DFT (LDA) run on ordered GaP₀.₅As₀.₅ in P4̄m2 finished: direction-averaged hole mass m_h (harmonic mean) = 0.141 m₀
DFT-PBE run on ordered Ge₀.₅Si₀.₅O₂ in Cmmm, at 6 GPa finished: direction-averaged hole mass m_h (harmonic mean) = 1.298 m₀
PW91 run on rock-salt lithium chloride in Fm3̄m, at 6 GPa (remark: doubtful) finished: direction-averaged hole mass m_h (harmonic mean) = 1.048 m₀
PBE+D3(BJ) run on InGaAlP₃ in P3m1, +0.75% biaxial strain in the (11-20) plane finished: direction-averaged hole mass m_h (harmonic mean) = 0.274 m₀
DFT-PBEsol run on Pb₂Se₂VO₈Cl in P2₁, +0.75% shear strain between [010] and [100] (remark: doubtful) finished: direction-averaged hole mass m_h (harmonic mean) = 6.370 m₀
DFT-PBEsol run on ordered Sn₀.₅Si₀.₅O₂ in P2 (remark: doubtful) finished: direction-averaged hole mass m_h (harmonic mean) = 5.091 m₀
DFT-PBEsol run on ordered MgSe₀.₂Te₀.₈ in R3m finished: direction-averaged hole mass m_h (harmonic mean) = 0.463 m₀
DFT-PBE run on NaLaHf₂O₆ in P4/mmm (remark: doubtful) finished: direction-averaged hole mass m_h (harmonic mean) = 1.648 m₀
RPBE run on MgGeN2 in P21/c, +1% biaxial strain in the (010) plane (remark: doubtful) finished: direction-averaged hole mass m_h (harmonic mean) = 0.936 m₀
DFT (LDA) run on cubic ZrO2 in Fm-3m finished: direction-averaged hole mass m_h (harmonic mean) = 0.705 m₀
DFT-PBEsol run on beta-magnesium orthosilicate, -1% uniaxial strain along [001] (remark: doubtful) finished: direction-averaged hole mass m_h (harmonic mean) = 2.304 m₀
DFT-PBEsol run on GeSn₂N₄ in Pm, at 2 GPa (remark: doubtful) finished: direction-averaged hole mass m_h (harmonic mean) = 1.824 m₀